Crystal & Symmetry & Functional & B$_0$ [GPa] \\
\hline
PdMg & P4/mmm & DFT-r2SCAN & 105 \\
SnTi$_2$CdO$_6$ & R$\bar{3}$ & DFT-r2SCAN & 40 \\
TcNdB$_2$O$_8$ & P$\bar{1}$ & r2SCAN+rVV10 & 40 \\
LuScIr6B4 & P6/mmm & DFT-r2SCAN & 271 \\
InI & Cmcm & DFT-r2SCAN & 14 \\
Na$_4$O$_3$H$_2$ & C2/m & r2SCAN+rVV10 & 34 \\
Cd$_2$VO$_7$P & P2$_1$ & r2SCAN+U & 50 \\
CrSi & P2$_1$3 & DFT-PBE & 194 \\
CsPb2RhO6 & P-31m & r2SCAN+rVV10 & 53 \\
Al$_2$ScEuO$_6$ & Pmc2$_1$ & DFT-r2SCAN & 215 \\
BeMnB & P$\bar{6}$2m & DFT-PBE & 257 \\
CaEuSi2N4 & I-4 & DFT-r2SCAN & 149 \\
SnSr$_3$Se$_4$ & P4/mmm & r2SCAN+rVV10 & 49 \\
Na2SnF6 & P42/mnm & DFT-r2SCAN & 41 \\
IrPSe & Pmn21 & DFT-r2SCAN & 178 \\
CuCrO4 & Cmcm & DFT-r2SCAN & 82 \\